1. α-Al2O3 in R-3c, C on O's site, charge -1, spin 1/2, about C2 symmetry, nucleus: Al with 1 C at 1.88 Å and 5 O at 1.88 to 2.06 Å, 1.88 Å from the atom with the most spin, mean of 2 alike: r2SCAN on HSE06 geometries quadrupole coupling eQVzz/h of ²⁷Al -15.5 MHz, net spin on the atom (in its Voronoi cell) 0.015 electrons
2. 2H-AlN, (V_N + C_N) complex, charge +1, spin 1/2, about Cs symmetry, nucleus: Al with 2 N at 1.84 Å and 1 C at 1.85 Å, 3.47 Å from the atom with the most spin: PBEsol on HSE06 geometries quadrupole coupling eQVzz/h of ²⁷Al 26.9 MHz, net spin on the atom (in its Voronoi cell) 0.059 electrons